| compound | space group | functional | result |
|---|---|---|---|
| SrLaMg2Ru | P4/mmm | r²SCAN | mean interband ε2 from 800 to 2500 nm 20 |
| Tl2OsF6 | P-3m1 | r²SCAN | volume 16 Å³/atom |